Calculated properties

HSE06 hybrid DFT gives substitutional Mg on the Al site next to substitutional Be on the Al site (Mg_{Al}–Be_{Al}) in wurtzite AlN (P6₃mc, No. 186) (charge -1, spin 1/2, about Cs symmetry, nucleus: N with 4 Al at 1.88 to 1.90 Å, 2.92 Å from the atom with the most spin, mean of 2 alike) an isotropic ¹⁴N hfcc of 1.56 MHz, a dipolar hyperfine coupling T of ¹⁴N (A∥ = A_iso + 2T) of 1.81 MHz, an atomic spin population (Voronoi partitioning) of 0.030 electrons, a s-projected spin magnetization within the atom's PAW sphere of 0.001 electrons and a spin-up minus spin-down p occupation in the atom's PAW sphere of 0.022 electrons.
harmonic transition-state theory on rev-vdW-DF2 gives the reaction RuO(PhEt)* → Ru(PhEt)* + O* on Ru(10-15) (PhEt: ethylbenzene) (remark: this method missed its lab check on barriers; an adsorbate's ring lies on the surface, and has nearly left its metal; the barrier may be too low, as DFT didn't follow the whole path) a log10 of the reverse rate constant in s⁻¹ at 300 °C, per site at unit coverages of 5.6.
DD-PBE0 on HSE06 geometries predicts that substitutional W on the Hf site next to substitutional Ga on the Hf site (W_{Hf}–Ga_{Hf}) in ordered Hf₀.₅Zr₀.₅O₂ (Pc, No. 7) (polar orthorhombic phase, Hf and Zr in alternate (001) planes, charge -1, spin 1, about C1 symmetry, nucleus: O with 1 W at 1.99 Å and 2 Zr at 2.03 to 2.14 Å, 1.99 Å from the atom with the most spin) has an a_iso(¹⁷O) of 1.42 MHz, a ¹⁷O anisotropic HFCC A_aniso (A∥ = A_iso + 2A_aniso) of 2.69 MHz, a ¹⁷O NQCC of -2.45 MHz and an atomic spin population (Voronoi partitioning) of 0.070 electrons.
LDA on r²SCAN+rVV10 geometries gives an isolated slab with 6 metal-atom layers built from bulk P21/c ZrO₂ in the (-111) orientation (bare, doped with 1 Ta for Zr and 1 N for O per 44 Å² cell, dopants in the outermost cation layer) (remark: not checked against measurements) a Ta substitution energy, monoclinic TaON in, monoclinic ZrO₂ out of 0.164 eV per Ta and an E_vac offset change vs. undoped film (dopant-side face − far face) of -0.17 eV.
r2SCAN meta-GGA predicts that Mg on Hf's site next to Si on Hf's site in HfO2 (Pca21) (charge -3, C1 symmetry, local vibrational mode: the highest of 2, mainly a stretch of O-Si) (remark: its lab check passed, but had no case like this) has an ω_harm of 840 cm^-1, an ω_harm (defect ²⁸Si → ³⁰Si) of 834 cm^-1 and a ¹⁸O-labelled mode wavenumber in the harmonic approximation (label replacing one ¹⁶O at 1.67 Å from the Si of the defect) of 811 cm^-1.
r2SCAN meta-GGA gives a Ga atom (bonded to 4 O; to 5 O without the defect; 2.31 Å from the defect) at an O vacancy (charge +2; the missing O was bonded to 3 In and 1 Ga; nearest metals In at 2.0 Å, In at 2.1 Å, Ga at 2.3 Å, In at 2.5 Å and Ga at 3.3 Å) in amorphous InGaO_x (In/Ga = 1/1) (remark: such values missed their lab check; a learned potential made the glass) a ⁷¹Ga C_Q of 31.1 MHz and an EFG tensor asymmetry of 0.47.
ωB97M-V/C-PCM//B3LYP-D4 gives the aqueous cleavage of the Si-O bond of SiF3-OAl(OH)3⁻ (a cluster model of a silicate of Al) by water (associative mechanism, in pure water, 3 extra water molecules treated explicitly) (remark: this method missed its lab check; includes the metal's uptake of water; the metal may hold too few waters; forms with a further bridge, which can be much lower, were left out) a G_rel of the reactant complex (RC) at 25 °C, with the infinitely separated reactants set to zero of 4.9 kJ mol⁻¹, a free energy of the Si–O bond-forming transition state TS1 relative to the isolated reactants at 25 °C of 12.9 kJ mol⁻¹, a Gibbs energy change from the separated reactants to the first intermediate (adduct) at 25 °C of 5.9 kJ mol⁻¹, a Gibbs free energy change from the isolated reactants to the second transition state (hydrogen transfer) at 25 °C of 28.7 kJ mol⁻¹, a second-intermediate free energy referenced to the free reactants (adduct, 25 °C) of 8.6 kJ mol⁻¹ and a G_rel of the 3rd TS (H transfer, T = 25 °C, zero at separated reactants) of 17.7 kJ mol⁻¹.
LAK on r²SCAN geometries gives bulk InP (F-43m) in which 1.56% of the indium sites are occupied by mercury (impurity density 3.1×10²⁰ cm⁻³) (neutral dopants in a periodic supercell, lattice constants fixed at the undoped r2SCAN+rVV10 values, without SOC) (remark: the same calculation in HSE06 missed its lab check) a calculated Eg(doped) − Eg(undoped), taken between host-like band edges of -0.075 eV.
r²SCAN ΔSCF predicts that the H interstitial next to an O-site vacancy (Hᵢ–V_{O}) in cuprite (Cu₂O) (charge +1, atom: O with 4 Cu at 1.84 to 1.85 Å, 3.6 Å from the defect) (remark: such values missed their lab check; the H fills the vacancy) has an O 1s core-level shift relative to the perfect crystal of 0.48 eV, an initial-state contribution to the O 1s core-level shift relative to the perfect crystal of 0.54 eV and a final-state contribution to the O 1s core-level shift relative to the perfect crystal of -0.06 eV.
r²SCAN+rVV10 predicts that bilayer α-In₂Se₃-type In₂S₃ with both fourfold sides at the interface, sliding from AcBbA BcCaB to AcBbA CaAbC stacking (biaxial strain of +4%, stacking sequence read from the bottom up, capital letters denote anions) (remark: not checked against measurements) has a lattice const. (fixed to the 1L value at this strain) of 4.022 Å, an absolute electrostatic potential step across an isolated α-In₂Se₃-type In₂S₃ layer on this lattice of 1.552 V, a change in the electrostatic potential step (top vacuum minus bottom vacuum) of -135.8 mV, a switchable out-of-plane polarization P_2D (half the absolute change in dipole per area) of 0.601 pC/m, a layer-layer binding energy of 15.80 meV/Å² and a theoretical shear strength for interlayer slip of 451 MPa.
r2SCAN meta-GGA predicts that bulk InP (F-43m) in which 3.12% of the indium sites are occupied by hafnium (impurity density 6.1×10²⁰ cm⁻³) (neutral dopants in a periodic supercell, lattice constants fixed at the undoped r2SCAN+rVV10 values, without SOC) (remark: not checked against measurements; dopant states pin the Fermi level, so the carrier count is an estimate) has a band velocity relative to the undoped band's (corrected for the array's band folding, conduction band, at the level that 0.5 electrons per dopant would reach) of 0.81, a spectral weight kept by the unfolded band (conduction band, at the level that 0.5 electrons per dopant would reach) of 81 %, a share of the band on Hf (conduction band, at the level that 0.5 electrons per dopant would reach) of 7.0 % and a share of the band on the replaced atom before doping (conduction band, at the level that 0.5 electrons per dopant would reach) of 1.9 %.
DD-PBE0 on HSE06 geometries predicts that Sc on Si's site next to interstitial C in 4H-SiC (P63mc) (4H polytype, charge -2, spin 1/2, on the quasi-cubic site of Si, about Cs symmetry, nucleus: Si with 4 C at 1.86 to 1.89 Å, 4.41 Å from the atom with the most spin, mean of 2 alike) (remark: the isotropic part lacks core polarization) has an A_iso(²⁹Si) of -12.4 MHz and a b(²⁹Si) (A∥ = a + 2b) of -1.53 MHz.
LAK on r²SCAN geometries predicts that an O atom (bonded to 1 In and 2 Ga at 1.84 to 2.19 Å) in amorphous indium gallium zinc oxide with an atomic ratio of In:Ga:Zn = 3:2:1 (pristine, quenched model 6) (remark: such values missed their lab check; a learned potential made the glass) has a ¹⁷O NMR quadrupolar coupling parameter C_Q of 4.89 MHz.
ωB97M-V/SMD//B3LYP-D4 with 12 explicit outer waters gives the aqueous equilibrium [Rh(H2O)6]³⁺ + C2H2N3⁻ ⇌ [Rh(C2H3N3)(OH)(H2O)4]²⁺ + H2O (ligand, in any protonation state: 1,2,4-triazole) (remark: this method missed its lab check; the method's mean absolute error on like measurements is 2.5 log units) a lg K for complex formation at 25 °C of 16.5 and a standard reaction Gibbs energy at 25 °C of -94.2 kJ mol⁻¹.
rev-vdW-DF2 gives the band of the rock of BH2 bonded to B (mixed with the wag of H bonded to two B; one mode per cell) at the reacting site after the step Si-H* + B2H6 → Si-B2H5* + H2 on Si(100)-(2×1), with one H on each dimer atom (1.2 nm² cell) (remark: not checked against measurements; the product may have lower forms) an out-of-plane IR intensity per cell of 0.2 km/mol.
HSE06 on r²SCAN geometries predicts that an In atom (neighbours O at 2.10, 2.12, 2.16 and 2.21 Å; H at 1.90 Å; nearest metal In at 3.28 Å; 1.9 Å from the defect) at interstitial H (charge -1; as H on metal; nearest metals In at 1.9 Å, In at 2.0 Å, In at 2.8 Å, In at 3.0 Å and In at 3.3 Å) in amorphous In2O3 (remark: such values missed their lab check, which had only other elements; a learned potential made the glass; usually not the lowest form at this charge; the sign means little, as η is near 1) has a ¹¹⁵In quadrupolar coupling constant C_Q of 179 MHz and an EFG tensor asymmetry of 0.99.
ωB97X-D3(BJ) gives the Si(CH₃)₃(N(CH₃)₂) + SiH₃CH₃ product channel of the gas-phase Si(CH₃)₄ + SiH₃N(CH₃)₂ reaction a distance between the newly bonded Si and N atoms in the first product of 1.74 Å, a Mayer bond index for the Si-N bond formed in the first product of 1.07, a charge on Si in the first product from Hirshfeld population analysis of 0.41 e, a Si-C distance (new bond, second product) of 1.87 Å, a Mayer bond order (MBO) of the newly formed Si–C bond in the second product of 1.10 and a charge on the silicon centre in the second product by Hirshfeld partitioning of 0.31 e.
ωB97X-D3(BJ) predicts that the transition state for conversion of GeH₄ and H₂O₂ into GeH₃OOH and H₂ by homogeneous vapor-phase protonolysis (singlet PES) has a length of the breaking Ge–H bond of 1.90 Å, a Ge–H Mayer BO (bond being broken) of 0.48, a length of the breaking H–O bond of 1.18 Å, a H–O Mayer BO (bond being broken) of 0.47, a bond-forming Ge···O distance of 2.06 Å and a Mayer's bond order for the nascent germanium-oxygen bond of 0.51.
optB88-vdW//rev-vdW-DF2 gives bond cleavage in adsorbed SiI₃N(C(CH₃)(NCH(CH₃)₂))(CH(CH₃)₂) yielding the adsorbates SiI₂N(C(CH₃)(NCH(CH₃)₂))(CH(CH₃)₂) and I on CoSi₂(110) with mixed Co/Si termination (remark: not checked against measurements; a lower, chelated state may have been missed) a ΔrE for separately adsorbed species of -1.86 eV.
r²SCAN + SOC gives MoCo₂B₄ (Immm, No. 71) (remark: not checked against measurements) a ballistic-limit conductance per cross-sectional area, current crossing the (001) plane of 0.390 ×10¹⁵ S/m², a ballistic-limit conductance per cross-sectional area, current crossing the (100) plane of 0.511 ×10¹⁵ S/m², a ballistic-limit conductance per cross-sectional area, current crossing the (010) plane of 0.597 ×10¹⁵ S/m², a ballistic-limit conductance per cross-sectional area, current crossing the (110) plane of 0.575 ×10¹⁵ S/m², a ballistic-limit conductance per cross-sectional area, current crossing the (101) plane of 0.508 ×10¹⁵ S/m² and a ballistic-limit conductance per cross-sectional area, current crossing the (011) plane of 0.587 ×10¹⁵ S/m².
optB88-vdW//rev-vdW-DF2 predicts that Cu(CH3CH(CH3)NC(CH2)NCH(CH3)CH3) adsorbed on Al/Cu-terminated η2-CuAl(001) (axes b < c < a) (remark: the same calculation in rev-vdW-DF2 missed its lab check) has a formation energy relative to Cu(s), CH₄(g), NH₃(g) and H₂(g) of 5.32 eV.
rev-vdW-DF2//r²SCAN+rVV10 gives the reaction HCl(g) → Cl(surface) + 1/2 H2(g) on initially clean InP(110) after adsorption of 1.4 Cl atoms per nm² (A = 1.47 nm² per surface cell) (remark: r2SCAN+rVV10 missed its lab check on metals; a rebuilt layer, which a real surface needn't reach) a mean energy change of the reaction on going from zero to this coverage of -0.83 eV.
r²SCAN+rVV10 predicts that CH4 adsorbed on fluorinated bixbyite Y2O3(111), with 9.3 F per nm² (coverage 0.52 per nm², intact) (remark: one of several forms of this termination) has a net QTAIM charge of the adsorbate of 0.01 e and a shift in the local vacuum level above the surface upon adsorption of -0.10 eV.
r²SCAN+rVV10 predicts that a loss peak (mostly the O-H stretch of weakly hydrogen-bonded OH bonded to Si; the higher in wavenumber of 2 such) in the infrared difference spectrum (after less before, reacting groups only, field normal to the surface, 20 cm-1 line width) of the step O-H* + Hf(MeCp)2Me(OMe) → O-Hf(MeCp)2Me* + MeOH on hydroxylated α-cristobalite SiO₂(101) (single silanols, 4.9 OH/nm²) (A_cell = 1.6 nm²) (remark: such values missed their lab check in r2SCAN+rVV10; the product may have lower forms) has a harmonic vibrational wavenumber ν̃ of 3772 cm^-1.
rev-vdW-DF2 predicts that CH3CH(CH3)NCHCH3 adsorbed on Al/Cu-terminated θ-CuAl2(101) has a smallest bond length between C of the adsorbate and Al of the surface of 2.08 Å, a smallest bond length between N of the adsorbate and Al of the surface of 1.90 Å, a smallest bond length between N of the adsorbate and Cu of the surface of 2.08 Å, a d_max(C-C) within the adsorbate of 1.53 Å and a maximum C-N bond length within the adsorbate of 1.50 Å.
HSE06 hybrid DFT predicts that an N vacancy plus H close to the interface between HfO₂ and the (0001) face of GaN (at a depth of 1.5 Å in GaN, measured from interface 1 between its Ga face (0001) and HfO₂) (remark: one site in one model; the passivant doesn't stay bonded at the defect; its depth differs with its charge) has a total spin moment in charge state +2 of 0.00 μB, a shortest bond length of the H atom, to O, charge state +2 of 1.002 Å and an intrinsic atomic orbital (IAO) partial charge of H in charge state +2 of 0.38 e.
r²SCAN ΔSCF on r²SCAN+rVV10 geometries predicts that an O atom (in HO2; bonded to O, and to Si of the surface) of reacted O2 (turned into HO2 (with H from the slab, on Si)) on β-Si3N4(0001) with 6.0 Si-H and 6.0 NH per nm² (θ = 0.67 nm⁻²) (remark: its lab check passed, but had no case like this; other products may be lower; less sure, as electrons probably drifted into a level that the hole pulls down) has a binding energy Eb of the oxygen 1s level with respect to the vacuum level of the surface without adsorbates (calibrated to one measured line) of 537.20 eV.
r2SCAN meta-GGA gives an O vacancy with one H inside, in amorphous InGeO (cation ratio In:Ge = 5:1) (q = -1, μ₃-H with r(In–H) = 1.81, 2.10, 2.43 Å and shortest r(O···H) = 2.60 Å) (remark: a learned potential made the glass; this method's wavenumbers just missed their lab check) a highest harmonic vibrational frequency of H of 1524 cm^-1 and a net atomic charge of H from Bader analysis of -0.48 e.
r2SCAN meta-GGA gives substitutional Sn on the Ga site next to substitutional O on the N site (Sn_{Ga}–O_{N}) in hexagonal GaN (charge 0, Cs symmetry, atom: the defect's O, with 3 Ga as neighbours) a largest eigenvalue of the on-site force-constant matrix (all other atoms held fixed) of 19.5 eV/Å², an on-site force constant along the intermediate principal axis (all other atoms fixed) of 18.4 eV/Å² and an on-site force constant along the softest direction (all other atoms fixed) of 6.25 eV/Å².
ωB97X-D3(BJ) gives the transition state of the gas-phase protolysis TaI5 + CH3SH → Ta(CH3S)I4 + HI (singlet path) a bond-forming H···I distance of 1.70 Å and a Mayer's bond order for the nascent hydrogen-iodine bond of 0.74.
HSE06-D3(BJ)//r²SCAN+rVV10 predicts that the reaction CH2* → CH* + H* (decomposition of an adsorbed fragment; the group's H moves to a surface Ge atom that is three or more bonds from its site) bridging neighbouring atoms of two dimers in one row (Ge and Ge) on otherwise clean Si(001)-(2×1) surface whose top layer is Ge (lateral cell size 2.36 nm²) (remark: a state with two lone dangling bonds may have a lower, spin-polarized form; its k-points omit Γ, so the gap may be too wide; the surface rearranged as it relaxed) has a calculated thin-slab Eg including surface states in the adsorbed-product state of 0.99 eV.
r²SCAN+rVV10 predicts that an unsupported (011) nanosheet comprising 8 cationic layers of orthorhombic Pca21-ZrO₂ (c as the polar axis, biaxial strain of -3%, no adsorbates) (remark: not checked against measurements; it may have no barrier to the lower form; only metastable) has an average Bader charge on the cations of cation plane 7, counting from the surface with positive polarization charge of 2.66 e and an average Bader charge on the cations of cation plane 8, counting from the surface with positive polarization charge of 2.62 e.